DFT results

r2SCAN+rVV10 gives Pt(MeCp)Me3 adsorbed on fluorinated monoclinic HfO2(001), with 7.6 bridging F per nm² (coverage 0.95 per nm², intact) (remark: not checked against measurements; one of several forms of this termination; the surface is metastable, as it has a lower form) an E_slab+ads − E_slab − E_ads,free of -0.96 eV.

r2SCAN+rVV10//rev-vdW-DF2 gives Si2H6 adsorbed on F-precovered Mo(110) with 7.1 F atoms per nm² (1.12 nm² cell) (remark: the same calculation in rev-vdW-DF2 missed its lab check on clean surfaces; the layer rearranges into a higher form than its reference, and a lower one may exist; an adsorbate has partly split; an adsorbed state may be short-lived; it may split as it lands) a chemisorption or physisorption energy (negative if bound) of -3.09 eV.

optB88-vdW//rev-vdW-DF2 predicts that SiH4 adsorbed on Ru(0001) precovered with 11.8 O per nm² (1.02 nm² cell) (remark: the same calculation in rev-vdW-DF2 missed its lab check on clean surfaces; it may split as it lands) has a chemisorption or physisorption energy (negative if bound) of -0.30 eV.

RPBE-D3//r2SCAN+rVV10 gives atomic H adsorbed on amorphous SiO2 with 4.1 F per nm² (coverage 0.69 per nm²) (remark: not checked against measurements; distant slab atoms move, so it may depend on the cell's size; one small patch, and a learned potential made the glass; the surface is metastable, as it has a lower form; a bond of the surface opens) an E_slab+ads − E_slab − E_ads,free of -0.58 eV and an E(adsorbate/surface) − E(surface) − ½E(H2) of 1.71 eV.